First-principles data

crystal & symmetry & theory & formation enthalpy [eV per atom] \\
\hline
RhAs4 & I222 & r²SCAN+rVV10 & -0.35 \\
In3AsS6 & R-3 & r²SCAN+rVV10 & -0.60 \\